Calculated properties

Formula & Space group & System & Functional & Remark & Result \\
\hline
TlHF2 & I4/mcm & (100) surface, 11.7 Å film & r2SCAN & - & surface energy 0.2 J/m2 \\
A15 elemental iron(001) slab & - & 5.0 Å film & r2SCAN+rVV10 & - & density of states within about 0.2 eV of the Fermi level 0.707 states/eV per atom; spin polarisation near the Fermi level -66.33 %; largest spin moment on one atom 3.088 μB \\
V$_{2}$TiO$_{5}$(001) slab & Cmcm & 9.7 Å film & r2SCAN & - & ionization potential 3.8 eV \\
Mn$_{2}$Sn$_{3}$O$_{8}$ & C2/m & - & rigid-ion Morse (force field) & without LO-TO splitting & highest zone-center phonon 757 cm-1 \\
CsGaSe$_{2}$ & C2/c & - & vdW-DF3-opt2 & doubtful: it includes the strain energy of another functional's geometry & formation energy -1.0 eV/atom \\
VTa$_{2}$NbC$_{4}$(11$\bar{2}$0) slab & R3m & 7.7 Å film & r2SCAN+SOC & - & density of states within about 0.2 eV of the Fermi level 0.422 states/eV per atom \\
Sr$_{2}$AlBiO$_{6}$ & P2$_{1}$/c & neutral bismuth-site vacancy, 40-atom cell & r2SCAN+D3(BJ)-ATM & - & net spin moment of the cell 5 μB; largest spin moment on one atom 0.683 μB \\
LuAlO$_{3}$ (lutetium orthoaluminate) & Imma & lead at the aluminum position, 1 in 8 & r2SCAN+rVV10 & - & net spin moment of the cell 1 μB; largest spin moment on one atom 0.208 μB \\
Rh$_{2}$Ni$_{5}$Al$_{7}$ & P2/m & - & HSE06 & - & density of states within about 0.4 eV of the Fermi level 0.298 states/eV per atom \\
ScPt$_{2}$Zn & I4/mmm & neutral antisite platinum on the zinc sublattice, 32-atom cell, from the pure elements & OFR2 & doubtful: it includes the strain energy of another functional's geometry & formation energy -0.2 eV \\
ErTiGe(001) slab & P4/nmm & 7.6 Å film & r2SCAN & - & magnetic moment 1.1 μB/atom \\
C15 ScIr$_{2}$ & Fd$\bar{3}$m & - & r2SCAN & - & density of states within about 0.4 eV of the Fermi level 0.752 states/eV per atom \\
(100) Ce1 Cu2 Si2 surface & I4/mmm, no. 139 & d$_{slab}$ = 8.1 Å & r2SCAN+D3(BJ)+SOC & - & density of states within about 0.2 eV of the Fermi level 1.678 states/eV per atom \\
Ba$_{3}$Sr$_{4}$(101) slab & I4/mmm & 9.5 Å film & PBEsol & - & work function 2.5 eV \\
Al$_{4}$N$_{2}$PAs(11$\bar{2}$0) slab & P3m1 & 3.5 Å film & HSE06 & - & calculated band gap 3.4 eV \\
NaLuRuH$_{6}$ & F$\bar{4}$3m & neutral lutetium-site vacancy, 36-atom cell, from the pure elements & BLYP & doubtful: it includes the strain energy of another functional's geometry & formation energy 7.9 eV \\